Within DFT (PBEsol), Sc2RuIn [P4/mmm] (at 3 GPa) is found to have a density of states N(E) averaged over approximately EF ± 0.2 eV of 0.361 states/eV per atom and a mean carrier speed at the Fermi energy of 5.409 10⁵ m/s.
Within HSE06 hybrid DFT, Y2Ni2Cu [Immm, no. 71] is found to have a density of states N(E) averaged over approximately EF ± 0.2 eV of 0.414 states/eV per atom, a G_VRH of 22.32 GPa, a VRH-averaged elastic modulus E of 61.86 GPa, a ν_VRH of 0.386, a speed of sound (longitudinal, polycrystalline) of 4.261 km/s and a transverse elastic wave velocity in the polycrystal of 1.839 km/s.
Within WC, TiVC2 [R3m, no. 160] is found to have a density of states N(E) averaged over approximately EF ± 0.2 eV of 0.593 states/eV per atom and a mean carrier speed at the Fermi energy of 2.419 10⁵ m/s.
Within DFT (PBEsol), LaSc2AlN4 [R3m, no. 160] is found to have a density of states N(E) averaged over approximately EF ± 0.2 eV of 0.057 states/eV per atom, a G_VRH of 96.59 GPa, a VRH-averaged elastic modulus E of 246.4 GPa, a C11 of 293.1 GPa, a C12 of 125.7 GPa and a C13 of 102.6 GPa.
BSi2Sb [I-42d, no. 122] was studied in TASK, where its density of states N(E) averaged over approximately EF ± 0.2 eV equals 0.027 states/eV per atom.
HfTiSn [I4mm, no. 107] was studied in DFT-LDA, where its density of states N(E) averaged over approximately EF ± 0.2 eV equals 0.787 states/eV per atom and its mean carrier speed at the Fermi energy equals 2.318 10⁵ m/s.
Al2TaC3 [P-3m1, no. 164] (+2% biaxial strain parallel to (10-10)) was studied in DFT (PBEsol), where its density of states N(E) averaged over approximately EF ± 0.2 eV equals 0.291 states/eV per atom, its strain energy equals 10.98 meV per atom and its direction-averaged in-plane stress σip (positive for tension) equals 8.498 GPa.
Within r2SCAN+rVV10, PbCd2SeTe2 [P3m1, no. 156] (in the PbGe2SeTe2 lattice) is found to have a density of states N(E) averaged over approximately EF ± 0.2 eV of 0.094 states/eV per atom.
Cr2FeAl [Pmmm, no. 47] (-2.4% biaxial strain parallel to (001)) was studied in optB88-vdW+SOC, where its density of states N(E) averaged over approximately EF ± 0.2 eV equals 0.992 states/eV per atom and its largest atomic spin magnetic moment equals 0.004 μ_B.
Within HSE06 hybrid DFT, CuCdAs [P63mc, no. 186] is found to have a density of states N(E) averaged over approximately EF ± 0.2 eV of 0.027 states/eV per atom, a G_VRH of 23.40 GPa, a VRH-averaged elastic modulus E of 62.56 GPa, a C11 of 122.5 GPa, a C12 of 52.17 GPa and a C13 of 34.34 GPa.
Within TM, BaAl2Sn3 [P6/mmm, no. 191] (in the BaGa2Sn3 lattice) (remark: doubtful) is found to have a density of states N(E) averaged over approximately EF ± 0.2 eV of 0.481 states/eV per atom.
Within DFT (PBEsol), RbCO3 [R-3c] (on the lattice of CsCO3) (remark: doubtful: the average over energy may be far from the value at the Fermi level itself, and can even change the other way) is found to have a density of states N(E) averaged over approximately EF ± 0.2 eV of 1.113 states/eV per atom.
ZrRuAg2 [I4/mmm, no. 139] was studied in DFT-LDA, where its density of states N(E) averaged over approximately EF ± 0.2 eV equals 0.376 states/eV per atom and its mean carrier speed at the Fermi energy equals 3.699 10⁵ m/s.
AuCu [P213] was studied in DFT (PBEsol), where its density of states N(E) averaged over approximately EF ± 0.2 eV equals 0.360 states/eV per atom.
Within M06-SX, Ru is found to have a density of states N(E) averaged over approximately EF ± 0.2 eV of 0.540 states/eV per atom and a mean carrier speed at the Fermi energy of 10.21 10⁵ m/s.
Within DFT (PBEsol), TaSnSe2 [P-6m2, no. 187] is found to have a density of states N(E) averaged over approximately EF ± 0.2 eV of 0.403 states/eV per atom, a mean carrier speed at the Fermi energy of 5.136 10⁵ m/s, a G_VRH of 23.24 GPa, a VRH-averaged elastic modulus E of 62.62 GPa, a C11 of 133.8 GPa and a C12 of 37.82 GPa.